Computed values

clean Si(001)-(2×1) surface with rebonded SB step edges, reaction Si2H6(g) → Si2H5* + H* (dissociative adsorption) at two neighbouring rebonded atoms at a step's foot (bare Si and bare Si), surface supercell of 4.73 nm² by r2SCAN+rVV10 (remark: other bonds change too; the steps were kept buckled, though a level form with spins is lower in some methods) → ΔZPE‡ (transition state minus adsorbed state) -0.04 eV, ΔZPE_ads before reaction 0.02 eV